Computed values

| formula | space group | case | theory | remark | result |
|---|---|---|---|---|---|
| ordered Rb0.5K0.5CaF3 | Fm-3m, cubic | ε_[001] = +2%, uniaxial | WC | doubtful | mh* (harmonic average over directions) 3.632 m₀ |
| ordered Ga0.75Al0.25N | Amm2, orthorhombic | ε_[010] = +1%, uniaxial | r²SCAN | - | mh* (harmonic average over directions) 0.480 m₀; ΔE vs. the undeformed cell 1.015 meV per atom; σ (uniaxial, tension positive) 2.931 GPa |
| MnPtP | F-43m | - | GGA-PBEsol | - | total magnetic moment per atom 1.33 Bohr magnetons per atom |
| CuAu-ordered GaP0.5As0.5 | - | ε_biax = +1% in the (100) plane | DFT-LDA | - | ΔE vs. the undeformed cell 2.287 meV per atom; average in-plane stress (tensile positive) 1.740 GPa |
| CuNi2Ru | R3m, rhombohedral | at the lattice parameters of CoNi2Cu | GGA-PBEsol | - | intraband plasma energy for polarisation parallel to the c axis 3.579 eV; orientationally averaged ρλ figure of merit 6.242 10⁻¹⁶ Ω m²; basal-plane ρλ 5.029 10⁻¹⁶ Ω m²; ρλ product along [001] 12.06 10⁻¹⁶ Ω m² |
| Na2MgSe2 | Ibam | +1.2% uniaxial strain along [001] | PET-OMat-S (machine-learned potential) | - | volume per atom 26.3 Å3/atom |
| ordered W0.75Mo0.25O3 | I4mm, tetragonal | under 3 GPa | GGA-PBEsol | - | volumetric change -1.712 % |
| CsKFe4As4 | Cmmm | -0.75% uniaxial strain along [100] | GGA-PBE | - | longest center-to-vertex distance in the Fe coordination polyhedron 2.343 Å; mean strain normal to the load axis 0.200 % |
| AgNi2Rh | P3m1, trigonal | - | PET-OMat-S (machine-learned potential) | - | volume per atom 13.5 Å3/atom |
| SnMnNP | P3m1, trigonal | - | MACE-MPA-0 (machine-learned potential) | - | elastic modulus C44 14.85 GPa; νH 0.358; longitudinal sound velocity vl (polycrystalline) 3.841 km s⁻¹; S-wave velocity of the polycrystalline material 1.808 km s⁻¹; ΘD (elastic) 236.7 K |
| Zn2SnGeO6 | C2/m | -2% uniaxial strain along [001] | r²SCAN | doubtful | mh* (harmonic average over directions) 1.449 m₀ |
| MoSSe | P63mc, hexagonal | ε_[1-100] = -0.8%, uniaxial | GFN1-xTB (tight binding) | doubtful: it relaxed to a cell whose proportions differ from the given one's by over 8% | theoretical min. direct gap 1.302 eV |